{"compound": "ordered Hf0.75Ti0.25NBr", "space_group": "#6", "method": "HSE06+D3(BJ)", "bulk modulus [GPa]": 66}
{"compound": "A15 Mo3Ge", "method": "GGA-PBEsol", "bulk modulus [GPa]": 258}
{"compound": "AgGa2PSe2", "space_group": "#119", "method": "PET-MAD-S 1.6 (machine-learned potential)", "bulk modulus [GPa]": 60}
{"compound": "Ba2MgSeO6", "space_group": "Fm-3m", "method": "AM05", "bulk modulus [GPa]": 124}
{"compound": "Ba4Zn3AgGe4", "space_group": "#121", "method": "GGA-PBEsol", "bulk modulus [GPa]": 33}
{"compound": "PtSiS", "space_group": "#29", "method": "PET-MAD-S 1.6 (machine-learned potential)", "bulk modulus [GPa]": 138}
{"compound": "Ta5Mo3", "space_group": "Pmm2", "method": "PET-OMat-S (machine-learned potential)", "bulk modulus [GPa]": 211}
{"compound": "ordered MgSe0.5Te0.5", "space_group": "#166", "method": "PET-OMAD-S (machine-learned potential)", "bulk modulus [GPa]": 54}